Calculated properties

| Formula | Symmetry | System | Theory | Remark | Formation energy [eV/atom] | measured |
|---|---|---|---|---|---|---|
| Ru3Ga | P6_3/mmc | - | PBE | - | 0.1 | - |
| IrPtGeSi | P2_1/m | - | LDA | doubtful: it includes the strain energy of another functional's geometry | -0.6 | - |
| Ga3Al3Sb3BiAs2 | Cm | - | PET-MAD-S 1.6 (machine-learned potential) | - | -0.3 | - |
| Cd2ZnS3 | C2 | - | PBEsol | - | -0.7 | - |
| rock-salt GeC | Fm-3m | - | LDA | doubtful: it includes the strain energy of another functional's geometry | 1.2 | - |
| CdHg3S2Te2 | Cmm2 | - | PBEsol | doubtful: it includes the strain energy of another functional's geometry | -0.2 | - |
| HfZrSe2Te2 | P2/m | 2D sheet, 1 layer | r2SCAN+D3(BJ) | - | -1.2 | - |
| TaMnFe4 | P6_3mc | - | PBEsol | - | -0.1 | - |
| theta-TaN | - | - | WC | doubtful: it includes the strain energy of another functional's geometry | -1.6 | TaN (phase not stated): formation enthalpy -58.2 kcal/mol, or -1.26 eV/atom (298 K) |
| Hf3ZrGa2 | Fmm2 | - | PBEsol | - | -0.5 | - |
| Y2Re4Si2BC | C2/m | - | r2SCAN+rVV10 | doubtful: it includes the strain energy of another functional's geometry | -0.6 | - |
| WPt | P4/mmm | - | PBE | - | -0.2 | - |
| HfZrSiGeO8 | I-4 | - | MACE-MPA-0+D3(BJ) (machine-learned potential) | - | -3.1 | - |
| CaMn2Se4 | Fd-3m | - | MACE-MPA-0 (machine-learned potential) | not the ground state | -0.8 | - |
| PdNiSi2 | P2_1/m | - | SevenNet-l3i5 (machine-learned potential) | - | -0.5 | - |
| MgZnSi2O6 | R3 | - | MS2 | doubtful: it includes the strain energy of another functional's geometry | -2.4 | - |